crystal  symmetry  system  theory  remark  result
InAl3P4  P-43m  Ba on Al's site, an ordered alloy, with the pure elements as reservoirs  r2SCAN with HSE06 band edges  not converged with the cell's size; not checked against measurements  formation energy with the Fermi level at midgap 2.11 eV; ground-state defect charge for EF − EV = Eg/2 -1 e
hexagonal La2O3  -  native oxygen interstitial (O_i), charge 0, at a 6-fold site of O, Ci but nearly C2h symmetry, local vibrational mode: the only one, mainly a stretch of O-O  r²SCAN  its lab check passed, but had no case like this  harmonic wavenumber shift Δν on substituting ¹⁸O for ¹⁶O at the defect's oxygen site -26.4 cm^-1; harmonic ¹⁶O → ¹⁸O isotope shift for an O atom 1.45 Å from the defect O atom -26.4 cm^-1